Computed values

r²SCAN+rVV10 run on bare (110) face of NiAl, inhibitor layer of butanethiol (bound by BuSH → C4H9S* + ½ H2), 0.92 nm² supercell (remark: this method missed its lab check on layers' densities and losses) finished: θ_sat, until sites run out or further molecules gain over 0.9 eV less than the first = 6.5 molecules per nm²
r²SCAN+rVV10 run on bare W(110), reaction Hf(NMe2)4 → Hf(NMe2)3* + NMe2* (Hf(NMe2)4 = tetrakis(dimethylamido)hafnium) at a full inhibitor layer of (dimethylamino)dimethyl(3,3,3-trifluoropropyl)silane (bound by SiMe2(C2H4CF3)(NMe2) → SiC6H13NF3* + CH3*; 1.3 per nm²), 1.48 nm² cell (remark: not checked against measurements; an unconfirmed saddle; the inhibitors move aside, over an unknown barrier) finished: energy of the transition state with respect to the separated reactants = -0.42 eV, ETS − EIS, with the adsorbed state as initial state (IS) = 0.71 eV, transition-state energy difference between the inhibited and uninhibited surfaces (inhibited − uninhibited, each at its best site) = 3.16 eV
transition-state theory on r²SCAN+rVV10 run on β-Si3N4(0001) with 6.0 OH and 6.0 NH per nm², carrying the product of O-H* + Mo(PhEt)2 → O-Mo(PhEt)(PhEt·H)*, reaction Mo(PhEt)(PhEt·H)* + H2 → Mo(PhEt·H)(H2)* + PhEt (with the co-reactant's H-H bond parted), 1.50 nm² supercell, gas pressure 10 Pa (remark: not checked against measurements; a lower path may exist; from a constrained structure, not a true saddle; the adsorbed product is no minimum; the products lie above the transition state; the reference surface relaxed to a lower form; the slab has a lower form; the surface rearranged as it relaxed; with estimated vibrations) finished: log10 of the net turnover frequency in s⁻¹ at 150 °C, neglecting competing reactions = -9.8, log10 of the net turnover frequency in s⁻¹ at 250 °C, neglecting competing reactions = -7.4, log10 of the net turnover frequency in s⁻¹ at 350 °C, neglecting competing reactions = -5.7, log10 of the net turnover frequency in s⁻¹ at 450 °C, neglecting competing reactions = -4.5
transition-state theory on r²SCAN+rVV10 run on methyl-terminated amorphous SiO2 with residual OH (2.8 Si-CH3 and 1.4 OH per nm²), a model of SiOCH, reaction O-[C3H9Si]* + SiH(NMe2)3 → O-SiH(NMe2)2* + [C3H9Si]NMe2 (SiH(NMe2)3 = tris(dimethylamino)silane) at a full inhibitor layer of (dimethylamino)trimethylsilane (bound by SiMe3(NMe2) + H* → SiC3H9* + C2H7N; 0.7 per nm²), 1.45 nm² supercell, gas pressure 10 Pa (remark: not checked against measurements; from a constrained structure, not a true saddle; one patch of a glass that a learned potential made; the slab may have a lower form; with estimated vibrations) finished: log10 of the net turnover frequency in s⁻¹ at 150 °C, neglecting competing reactions = -17.7, log10 of the net turnover frequency in s⁻¹ at 250 °C, neglecting competing reactions = -14.9, log10 of the net turnover frequency in s⁻¹ at 350 °C, neglecting competing reactions = -13.1
rev-vdW-DF2//r²SCAN+rVV10 run on amorphous InGaZnO4 with 6.9 OH per nm², bis(ethylcyclopentadienyl)ruthenium adsorbed on a full inhibitor layer of aniline (bound by aniline + OH* → C6H6N* + H2O; 4.3 per nm²), less one molecule per cell,, 1.16 nm² cell (remark: not checked against measurements; crowded by its periodic images; one patch of a glass that a learned potential made; the slab has a lower form) finished: adsorption energy of the intact molecule, negative when bound = -0.84 eV
r²SCAN+rVV10 run on bare TiN(100), reaction Co(CO)3(NO) → Co(CO)3* + NO*, 1.16 nm² cell (remark: the saddle may be that of another motion) finished: Bader partial charge on the reacting Co atom in the transition-state structure = 0.44 e, Bader partial charge on the reacting N atom in the transition-state structure = -0.23 e
optB88-vdW//r²SCAN+rVV10 run on bare Ru(0001) surface, tetrakis(dimethylamido)hafnium adsorbed on a full inhibitor layer of (dimethylamino)dimethyl(octyl)silane (bound by SiMe2(nOct)(NMe2) → SiC12H28N* + ½ H2; 1.9 per nm²), less one molecule per cell,, 1.57 nm² supercell (remark: not checked against measurements; a better pose may have been missed; the reference layer relaxed to a lower form) finished: adsorption energy of the intact molecule, negative when bound = -1.28 eV
r²SCAN+rVV10 run on amorphous Al2O3 with 7.2 OH per 100 Å² of surface, reaction [C6H5O3P]H* + MoCl5 → [C6H5O3P]MoCl4* + HCl at a full inhibitor layer of phenylphosphonic acid (bound by PhPO3H2 + OH* → PC6H6O3* + H2O; 3.6 per nm²), less one molecule per cell,, 1.11 nm² supercell (remark: an unconfirmed saddle; one patch of a glass that a learned potential made; the reference layer relaxed to a lower form; the slab has a lower form) finished: H–Cl distance of the forming or breaking bond in the activated complex = 1.42 Å, Mo–O distance of the forming or breaking bond in the activated complex = 2.11 Å, O–H distance of the forming or breaking bond in the activated complex = 1.44 Å, Mo–Cl distance of the forming or breaking bond in the activated complex = 2.56 Å
transition-state theory on rev-vdW-DF2//r²SCAN+rVV10 run on bare Cu(111) surface, reaction [C4H9S]* + Si(NCO)4 → NCO* + [C4H9S]Si(NCO)3 at a full inhibitor layer of butanethiol (bound by BuSH → C4H9S* + ½ H2; 6.1 per nm²), less one molecule per cell,, 1.48 nm² supercell, gas pressure 10 Pa (remark: not checked against measurements; with estimated vibrations) finished: log10 of the net turnover frequency in s⁻¹ at 150 °C, neglecting competing reactions = -21.9, log10 of the net turnover frequency in s⁻¹ at 250 °C, neglecting competing reactions = -18.1, log10 of the net turnover frequency in s⁻¹ at 350 °C, neglecting competing reactions = -15.5
transition-state theory on optB88-vdW//r²SCAN+rVV10 run on wurtzite CoO(0001) with 5.7 bridging OH per nm² (a model of cobalt's native oxide), reaction Ru(tmm)(CO)3 → Ru(tmm)(CO)2* + CO (Ru(tmm)(CO)3 = tricarbonyl(trimethylenemethane)ruthenium) at a full inhibitor layer of butylphosphonic acid (bound by BuPO3H2 → PC4H10O3* + H*; 2.8 per nm²), less one molecule per cell,, 1.40 nm² cell, gas at 10 Pa (remark: not checked against measurements; a product has no bond to the surface, and might desorb; an unconfirmed saddle; the separated products may be too high; this method nearly closes the oxide's gap; with estimated vibrations) finished: log10 of the net turnover frequency in s⁻¹ at 150 °C, neglecting competing reactions = -9.4, log10 of the net turnover frequency in s⁻¹ at 250 °C, neglecting competing reactions = -7.6, log10 of the net turnover frequency in s⁻¹ at 350 °C, neglecting competing reactions = -6.4
transition-state theory on optB88-vdW//r²SCAN+rVV10 run on amorphous MoO3 slab with a surface OH density of 4.1 per nm², modeling the native oxide on molybdenum, reaction Ru(tmm)(CO)3 → Ru(tmm)(CO)2* + CO (Ru(tmm)(CO)3 = tricarbonyl(trimethylenemethane)ruthenium) at a full inhibitor layer of aniline (bound by aniline + OH* → C6H6N* + H2O; 2.7 per nm²), less one molecule per cell,, 1.46 nm² supercell, gas pressure 10 Pa (remark: not checked against measurements; a structure isn't fully relaxed; one patch of a glass that a learned potential made; with estimated vibrations) finished: Ea,des of the gaseous product at 250 °C (Arrhenius) = 0.22 eV, log10 of the first-order rate constant for desorption of the gaseous product in s⁻¹ at 250 °C = 12.1
transition-state theory on rev-vdW-DF2//r²SCAN+rVV10 run on hydroxylated wurtzite ZnO(0001), with 5.6 bridging OH per nm², reaction [C6H5N]H* + MoCl5 → [C6H5N]MoCl4* + HCl at a full inhibitor layer of aniline (bound by aniline + OH* → C6H6N* + H2O; 4.9 per nm²), 1.44 nm² cell, gas at 10 Pa (remark: not checked against measurements; from a constrained structure, not a true saddle; the polar slab has an unscreened field; with estimated vibrations) finished: lg of the reactive collision probability at the surface at 400 °C = -32.7
r²SCAN+rVV10 run on bare Mo(110) surface, reaction MoF6 → MoF5* + F* at a full inhibitor layer of aniline (bound by aniline → C6H6N* + ½ H2; 2.6 per nm²), 1.54 nm² supercell (remark: not checked against measurements; the adsorbed precursor is ionized, so this holds only at about one per cell; the inhibitors move aside, over an unknown barrier) finished: ETS − EIS, with the adsorbed state as initial state (IS) = 0.99 eV
HSE06-D3(BJ)//r²SCAN+rVV10 run on H-covered Si0.5Ge0.5(100)-(2×1) in which both atoms of every dimer carry one H each, (cyclopentadienyl)tris(dimethylamido)hafnium adsorbed, 1.22 nm² supercell (remark: not checked against measurements; one random arrangement of the alloy) finished: adsorption energy of the intact molecule, negative when bound = -0.83 eV
optB88-vdW//r²SCAN+rVV10 run on disordered RuO2 layer on Ru(0001), with 3.8 OH per nm² (a model of ruthenium's native oxide), reaction O-H* + Mo(NMe2)4 → O-Mo(NMe2)3* + HNMe2 (Mo(NMe2)4 = tetrakis(dimethylamido)molybdenum), 1.57 nm² cell (remark: not checked against measurements; its electronic state is in doubt; one patch of a glass that a learned potential made) finished: energy of the adsorbed products relative to the separated reactants = -3.95 eV, E(separated products) − E(separated reactants) = -3.44 eV, energy of the separated products relative to the separated reactants, with surface annealing = -3.70 eV, ΔE_des (gaseous product) = 0.51 eV
transition-state theory on rev-vdW-DF2//r²SCAN+rVV10 run on Si(110) at 1 ML H coverage (one H on every top-layer Si), reaction Si-H* + MoO2Cl2 → Si-Cl* + MoHO2Cl, 1.25 nm² supercell, gas pressure 10 Pa (remark: this method missed its lab check on sticking probabilities) finished: Arrhenius activation energy Ea with the adsorbed state as initial state, T = 250 °C = 1.23 eV, log10 k_fwd (k_fwd in s⁻¹, adsorbed reactant) at 250 °C = 0.0, common logarithm of the rate coefficient for the reverse process (per second) at 250 °C = 4.5, lg of the reactive collision probability at the surface at 250 °C = -14.2
transition-state theory on optB88-vdW//r²SCAN+rVV10 run on amorphous WO3 with 4.1 × 10¹⁴ OH/cm² (model of W native oxide), reaction O-H* + MoCl5 → O-MoCl4* + HCl at a full inhibitor layer of acetic acid (bound by AcOH + OH* → C2H3O2* + H2O; 3.4 per nm²), 1.46 nm² supercell, gas pressure 10 Pa (remark: not checked against measurements; an unconfirmed saddle; may be too low, as electrons probably enter the slab's coarsely sampled conduction band; one patch of a glass that a learned potential made; with estimated vibrations) finished: Arrhenius activation energy Ea with the adsorbed state as initial state, T = 400 °C = 1.74 eV, log10 k_fwd (k_fwd in s⁻¹, adsorbed reactant) at 400 °C = 1.1, lg of the reactive collision probability at the surface at 400 °C = -8.9
transition-state theory on HSE06-D3(BJ)//r²SCAN+rVV10 run on hydroxylated ZrO2(-111) in the monoclinic phase, with 4.5 bridging OH/nm², reaction O-H* + MoO2Cl2 → O-MoO2Cl* + HCl at a full inhibitor layer of (dimethylamino)trimethylsilane (bound by SiMe3(NMe2) + H* → SiC3H9* + C2H7N; 3.0 per nm²), 1.33 nm² supercell, gas pressure 10 Pa (remark: not checked against measurements; from a constrained structure, not a true saddle; the top may be a constrained point on the way into the layer; with estimated vibrations) finished: log10 of the net turnover frequency in s⁻¹ at 250 °C, neglecting competing reactions = -8.5, log10 of the net turnover frequency in s⁻¹ at 400 °C, neglecting competing reactions = -6.9, log10 of the net turnover frequency in s⁻¹ at 550 °C, neglecting competing reactions = -5.9
ωB97M-V//r²SCAN+rVV10 run on amorphous HfO2 with 6.7 OH per nm², reaction O-H* + InMe3 → O-InMe2* + CH4 (InMe3 = trimethylindium) at a full inhibitor layer of (dimethylamino)trimethylsilane (bound by SiMe3(NMe2) + H* → SiC3H9* + C2H7N; 2.5 per nm²), 1.19 nm² cell (remark: not checked against measurements; one patch of a glass that a learned potential made) finished: energy of the transition state with respect to the separated reactants = -0.17 eV, ETS − EIS, with the adsorbed state as initial state (IS) = 0.73 eV, transition-state energy difference between the inhibited and uninhibited surfaces (inhibited − uninhibited, each at its best site) = 0.42 eV, energy of the adsorbed products relative to the separated reactants = -1.07 eV, E(separated products) − E(separated reactants) = -1.83 eV
transition-state theory on r²SCAN+rVV10 (no better than guessing on published processes) run on clean (0001) surface of ruthenium versus GaN(0001) with 3/4 ML of OH and 1/4 ML of H2O bound atop the surface Ga atoms, initial uptake of tricarbonyl(trimethylenemethane)ruthenium with no inhibitor, precursor gas at 10 Pa (remark: this method missed its lab check on sticking probabilities; first steps on ideal surfaces, not a film's selectivity; the limits are for a further step that takes 1 s or no time; the slab has a lower form; this approach missed its lab check on selectivity; uptake on Ru(0001) may be too high) finished: lower bound on log10 of the ratio of uptake rates, Ru(0001) to GaN, at 150 °C = 14.5, lower bound on log10 of the ratio of uptake rates, Ru(0001) to GaN, at 250 °C = 12.7, lower bound on log10 of the ratio of uptake rates, Ru(0001) to GaN, at 350 °C = 11.4, upper bound of log_10(r_Ru(0001)/r_GaN), r = uptake rate, at 150 °C = 18.4, upper bound of log_10(r_Ru(0001)/r_GaN), r = uptake rate, at 250 °C = 16.1, upper bound of log_10(r_Ru(0001)/r_GaN), r = uptake rate, at 350 °C = 14.1
transition-state theory on rev-vdW-DF2//r²SCAN+rVV10 run on bare Pt(111) surface, H2O adsorbed on a full inhibitor layer of bis(dimethylamino)dimethylsilane (bound by SiMe2(NMe2)2 → SiC6H17N2* + ½ H2; 1.2 per nm²), 1.67 nm² supercell, gas pressure 10 Pa (remark: r2SCAN+rVV10 missed its lab check on layers' densities and losses) finished: log10(equilibrium coverage) of the molecularly adsorbed species at 250 °C, as a fraction of sites and with reactions neglected = -5.8
RPBE//r²SCAN+rVV10 run on bare cubic TaN(100), distorted, reaction Hf(NMe2)4 → C8H23HfN4* + H* (by C-H scission, on the surface's metal atoms; Hf(NMe2)4 = tetrakis(dimethylamido)hafnium), 1.54 nm² supercell (remark: r2SCAN+rVV10 missed its lab check on barriers; a structure isn't fully relaxed; includes a rearrangement of the surface; its electronic state is in doubt; the ideal slab's distortion is peculiar to this cell) finished: ETS − EIS, with the adsorbed state as initial state (IS) = 1.11 eV
transition-state theory on rev-vdW-DF2//r²SCAN+rVV10 run on bare Ir(111) surface, reaction Ru(EtCp)2 → C14H17Ru* + H* (by C-H scission; Ru(EtCp)2 = bis(ethylcyclopentadienyl)ruthenium) at a full inhibitor layer of (dimethylamino)trimethylsilane (bound by SiMe3(NMe2) → SiC5H14N* + ½ H2; 1.9 per nm²), 1.59 nm² supercell, gas pressure 10 Pa (remark: not checked against measurements; assumes that the H is carried off; with estimated vibrations) finished: log10 of the net turnover frequency in s⁻¹ at 150 °C, neglecting competing reactions = -10.2, log10 of the net turnover frequency in s⁻¹ at 250 °C, neglecting competing reactions = -8.7, log10 of the net turnover frequency in s⁻¹ at 350 °C, neglecting competing reactions = -7.6